Computed values

Crystal & System & Method & Remark & Result \\
\hline
a-SiO$_2$ (normal density, bond-switching model) & one CO molecule, energetically preferred site in one glass model, centered 3.26 Å from the nearest atom of the unperturbed network, closest approach C–O at 3.13 Å & rev-vdW-DF2 on r²SCAN+rVV10 geometries & not checked against measurements; the glass is a bond-switching model & solution energy (relative to the free gas, negative if bound) -0.31 eV \\
amorphous InGaZnO$_4$ with a low mass density of 5.24 g cm⁻³ & Zn atom (bonded to 5 O; 3.78 Å from the defect) at interstitial H (charge -1; as a hydroxyl; nearest metals Ga at 2.5 Å, In at 2.6 Å, In at 2.8 Å, In at 2.8 Å and In at 3.1 Å) & DFT-r2SCAN & such values missed their lab check; a learned potential made the glass; metals trap two of the electrons, and in HSE06 such forms are almost never as stable as charge +1 & zinc-67 quadrupolar coupling C_Q 18.6 MHz; quadrupole asymmetry parameter η 0.85 \\